DFT results

gas-phase reaction In(NEtMe)3 → InH(NEtMe)2 + MeN=CHMe
functional: CCSD(T)//PBE0-D3(BJ)
remark: not checked against measurements
HTS − H_reactants at 298 K, single step: 138.8 kJ mol⁻¹